First-principles data

When the (100) surface of ScCoFeGe2 in I-4m2 (7.7 Å film) is calculated with r²SCAN (remark: doubtful), the surface energy is 1.49 J/m2.

We ran AM05 on Co$_{3}$Mn$_{4}$Rh (100) in #139 (4.0 Å film) (remark: doubtful: it includes the strain energy of another functional's geometry) and found that its surface energy is 3.05 J/m2.

When CuRh$_{3}$Sc$_{4}$ (110) in #123 (9.0 Å film) is calculated with HSE (remark: doubtful: it includes the strain energy of another functional's geometry), the surface energy is 1.64 J/m2.

When the (100) surface of PdZn3 in I4/mmm (9.2 Å film) is calculated with PET-OMat-S (machine-learned potential), the surface energy is 1.13 J/m2.